Crystal; Space group; Theory; Result
BaCF; C2/m; DFT-r2SCAN; "mean on site force constant (Ba) 95 N/m; mean on site force constant (C) 458 N/m; mean on site force constant (F) 51 N/m"
Gd3Cu3Sb4; I-43d; DFT-r2SCAN; "mean on site force constant (Gd) 94 N/m; mean on site force constant (Cu) 90 N/m; mean on site force constant (Sb) 118 N/m"